Within DFT-HSE06, a nitrogen–carbon defect pair (N$_\text{Ge}$–C$_\text{Ge}$) in germanium (at the measured lattice, charge 0, spin 1/2, about C3v symmetry, nucleus: Ge with 4 Ge at 2.45 Å, 7.51 Å from the atom with the most spin, mean of 3 alike) (remark: the isotropic part lacks core polarization) is found to have an a$_{iso}$(⁷³Ge) of -1.31 MHz and a ⁷³Ge dipolar hyperfine constant T (A∥ = a$_{iso}$ + 2T) of -0.40 MHz.